Simulation summary

rigid-ion Morse (force field) gives Ge1 O8 Zr3 (Cmmm) a lowest optical-branch frequency at the BZ center (negative for an imaginary mode) of 163.2 cm^-1.

GFN1-xTB (tight binding) gives WMoSe4 (Pmmn) a lowest optical-branch frequency at the BZ center (negative for an imaginary mode) of 20.85 cm^-1.